First-principles data

DFT-r2SCAN gives PtAl [P4/nmm] (remark: doubtful: two programs disagree under PBEsol) a refractive index at 193 nm of 1.907.
r2SCAN-L gives Mg₂GeO₄ [P3̄m1] a hole mass (harmonic mean over directions) of 5.346 m_e.
DFT (LDA) gives Cu₂InGaSe₄ [I4̄2m] a formation energy of -0.44 eV/atom.
OFR2 gives Ta2TiN3 [Amm2] (remark: doubtful: it includes the strain energy of another functional's geometry) a formation energy of -1.45 eV/atom.